Within harmonic transition-state theory on rev-vdW-DF2, CH2OH* → CHOH* + H* on the Si-terminated (10-11) surface of hexagonal MoSi2 (remark: this method missed its lab check on barriers) is found to have a log10 of the backward rate constant in s⁻¹ (300 °C, per site at unit coverages) of 5.8.
A surface Si atom (bonded to 3 Si, and to O of the adsorbate; 0.6 Å below the adsorbate-free surface's top heavy atom) beside reacted N2O (split into N2 (with no bond to the surface) and O (on Si)) on Si(111), with one H on each top Si atom (coverage 0.87 per nm²) was studied in r2SCAN on r2SCAN+rVV10 geometries (remark: other products may be lower), where its Bader charge of Si (ground state) equals 0.76 e and its Bader charge of Si (with the core hole, counting its charge) equals -0.34 e.
Within r2SCAN-D4//ωB97X-D3(BJ), the gas-phase dissociation V(OMe)4 → V(OMe)3 + OCH3 (remark: not checked against measurements) is found to have a bond dissociation energy at 0 K of 3.72 eV.
AsH3 adsorbed on Ru(0001), with a full layer of H in fcc hollows (coverage 0.99 per nm², intact) was studied in vdW-DF2 (remark: not checked against measurements), where its adsorption energy (negative if bound) equals -0.20 eV.